formula  space group  system  functional  result
FeCN₂  P6̄m2  -  PBEsol+DMFT  largest lasting moment of a d shell in the paramagnet 3.692 μB; largest instantaneous moment of a d shell 3.740 μB
Hf₂N₂S  I4/mmm  -  HSE06 hybrid DFT  calculated smallest direct gap 2.539 eV; hole mass (harmonic mean over directions) 0.711 m_e; shear modulus (Hill average) 33.88 GPa; Young's modulus (Hill average) 93.88 GPa; elastic constant C11 180.3 GPa; elastic constant C12 108.8 GPa
FrCdCl3  P63/mmc  -  DFT (PBEsol)  mean electron mass 0.36 electron masses
BaCaSnO₄  Cmcm  -  rigid-ion Morse (force field)  lowest optical phonon at the zone centre (negative if imaginary) -138.2 cm⁻¹
AgTi  P6̄m2  -  TM  calculated band gap 0.00 eV
CaFe₂Al₃  P4/mmm  under +1.12% shear between [110] and [001]  r2SCAN meta-GGA  net moment 0.76 μB per atom
PNO₂Br₆  C2/m  -  DFT-LDA  volume 22.4 Å³ per atom
CsF₂  I4/mmm  -  r2SCAN+SOC  volume 21.1 Å³ per atom
Pd5Ni  P4/mmm  -  r2SCAN meta-GGA  net moment 0.43 μB per atom
Mn₂Co₃Tl  Cmmm  -  DFT (PBEsol)  volume 12.6 Å³ per atom
Co₂HfGe₂  I4/mmm  -  HSE06 hybrid DFT  lowest optical phonon at the zone centre (negative if imaginary) 108.2 cm⁻¹
Ga₃N₂Sb  Cm  -  DFT (PBEsol)  lowest optical phonon at the zone centre (negative if imaginary) 53.50 cm⁻¹
Cs₂CaH₂F₂  I4/mmm  -  BEEF-vdW  energy of formation -1.90 eV per atom
MgBeHg₂Te₄  I4̄2m  -  DFT-LDA  hole mass (harmonic mean over directions) 0.117 m_e
Zn₂SiO₄  I4̄2d  external pressure of 9 GPa  r2SCAN meta-GGA  change in volume -5.529 %
NbMo₃  P4₂/mmc  -  optB88-vdW  volume 16.6 Å³ per atom